Computed values

- Fe (iron) (Im-3m, #229), cleavage along a (110) plane decorated with H interstitials, 1 H per 4 primitive in-plane unit cells (planar density 4.55 × 10¹⁴ cm⁻²), electrically neutral cell, fracture plane between layers initially 1.97 Å apart: r2SCAN on rescaled PBEsol geometries change in relaxed work of separation per H atom (bulk-to-surface segregation energy, negative if embrittling) -0.90 eV, relative shift of the relaxed separation work from the pure-crystal value -12.2 %